DFT results

r2SCAN+rVV10 run on Ca3Au2Bi3 (space group No. 63) finished: average interband contribution to Im(ε) in the 800–2500 nm range = 18
r2SCAN meta-GGA run on Ti5InBi2 (space group I4/mcm) finished: average interband contribution to Im(ε) in the 800–2500 nm range = 35